DFT results

## monoclinic GaAlAsSb (Pm)
LDA results
length of lattice vector a: 7.177 Å
lattice constant b: 4.151 Å
lattice parameter c: 7.191 Å

## orthorhombic Ti-Mo-Co compound TiMoCo (Ima2), (010)-oriented surface, 11.7 Å film
LDA results
work function Φ: 3.43 eV

## rhombohedral indium gallium oxide (In3GaO6) (R3), point defect Mg_{Ga}, 1 in 4
PBE results
length of lattice vector a: 5.463 Å
lattice parameter c: 14.50 Å
average bond length at the dopant site (6 nearest neighbors): 2.130 Å
relative variation of the volume per atom: 0.673 %

## rhombohedral magnesium cadmium telluride (MgCdTe2) (R3m), vanadium substituting for Cd, under +0.75% of biaxial strain in the (0001) plane ({111} on the underlying cubic axes), 14.3% V
TASK results
total spin magnetic moment of the cell: 3 Bohr magnetons
largest atomic spin magnetic moment: 2.612 Bohr magnetons

## rhombohedral magnesium cadmium zinc oxide (Mg2CdZn2O5) (R3m), point defect V_{O}[0] (site 2 of 5), 30-atom cell
HSE06@PBE results
computed widest DOS gap near the Fermi level E_F: 0.920 eV
computed electronic gap between occupied and empty levels: 0.920 eV

## monoclinic Fe-Ni compound Fe3Ni2 (C2/m), (110)-oriented surface, 7.5 Å film
PBEsol results
surface energy per unit area: 2.78 J/m²

## orthorhombic Nb2AsP (Imm2), (010)-oriented surface, 3.4 Å film
WC results
remark: doubtful: the gap is so narrow that the bands may be crossed or inverted
computed direct gap E_g,dir: 0.069 eV

## orthorhombic SnZn2Cd2GeO8 (Pmm2)
mBJ results
remark: doubtful
hole effective mass (harmonic mean over directions): 3.211 mₑ

## orthorhombic tantalum niobium carbide (Ta6NbC7) (Immm)
vdW-DF-cx results
density of states within about 0.4 eV of the Fermi energy: 0.325 states/eV per atom

## FeB-type MnB (Pnma), (001)-oriented surface, 6.2 Å film
r²SCAN results
magnetic moment: 1.32 μB per atom

## rhombohedral cesium bismuth fluoride (CsBiF6) (R-3)
SCAN results
computed E_g: 3.88 eV

## trigonal TaSiC2 (P3m1), point defect Sb_{Si} (site 3 of 3), 1 in 9
LDA results
density of states within about 0.4 eV of the Fermi energy: 0.362 states/eV per atom